DFT results

SnPbSi4Ge6 in C2
functional: PET-OMat-S (machine-learned potential)
ΔHf: 0.11 eV atom⁻¹

Al3Ga3P5As in P1
functional: r²SCAN+D3(BJ)-ATM
ΔHf: -0.60 eV atom⁻¹

CoAsO4 in C2/m, sheet, 1 layer
functional: DFT (LDA)
remark: doubtful: it includes the strain energy of another functional's geometry
ΔHf: -1.29 eV atom⁻¹

YNi4GaAl2 in R-3m
functional: optPBE-vdW
remark: doubtful: it includes the strain energy of another functional's geometry
ΔHf: -0.52 eV atom⁻¹

CsBr2 in I4/mmm
functional: MS2
remark: doubtful: it includes the strain energy of another functional's geometry
ΔHf: -1.40 eV atom⁻¹

PtCoCu2Al4 in I4/mmm
functional: DFT (r2SCAN)
ΔHf: -0.50 eV atom⁻¹

SrSn2Te3 in Immm
functional: DFT (PBEsol)
ΔHf: -0.74 eV atom⁻¹

Au5Ag6Ga in Immm
functional: DFT (PBEsol)
ΔHf: -0.07 eV atom⁻¹

In2Ga4Te3S3 in Cm
functional: DFT (LDA)
ΔHf: -0.47 eV atom⁻¹

BaV2F12 in P1, atomically thin sheet, 1 layer
functional: vdW-DF
remark: doubtful: it includes the strain energy of another functional's geometry
ΔHf: -3.19 eV atom⁻¹

gallium orthoniobate in C2/m
functional: SevenNet-0+D3(BJ) (machine-learned potential)
ΔHf: -2.30 eV atom⁻¹

W2RuPt in I4/mmm
functional: DFT (r2SCAN)
ΔHf: -0.16 eV atom⁻¹

AgInTeSe in I212121
functional: DFT (PBEsol)
ΔHf: -0.28 eV atom⁻¹

rhombohedral LaCuO3
functional: DFT (PBEsol)
ΔHf: -2.13 eV atom⁻¹

Ti3VAl2C2 in P-3m1
functional: DFT (LDA)
remark: doubtful: it includes the strain energy of another functional's geometry
ΔHf: -0.73 eV atom⁻¹

Ir2CoNiRh2Al8 in Imm2
functional: DFT (LDA)
remark: doubtful: it includes the strain energy of another functional's geometry
ΔHf: -0.79 eV atom⁻¹